Computed values

r²SCAN+rVV10 predicts that Mn2SeS (I-42d) has a largest atomic magnetic moment of 4.12 Bohr magnetons, a saturation magnetization of 0.00 T and a min(E$_{non}$-FM) − E$_{FM}$ of -180 meV per magnetic atom.

DFT (PBE) gives MnPbK$_{4}$Te$_{4}$ (I$\bar{4}$, #82) a largest atomic magnetic moment of 4.25 Bohr magnetons, a saturation magnetization of 0.00 T and a min(E$_{non}$-FM) − E$_{FM}$ of -13 meV per magnetic atom.

r²SCAN+U+rVV10 gives MoTiBr$_{6}$ (P4$_{2}$/m, #84) (remark: the magnetic order is undecided) a largest atomic magnetic moment of 2.26 Bohr magnetons and a saturation magnetization of 0.00 T.

DFT (r2SCAN) gives NiFeSiP (P2$_{1}$/m, #11) a largest atomic magnetic moment of 1.14 Bohr magnetons, a saturation magnetization of 0.00 T, a magnitude of the spin polarisation P at the Fermi energy of 0.0 % and a min(E$_{non}$-FM) − E$_{FM}$ of -26 meV per magnetic atom.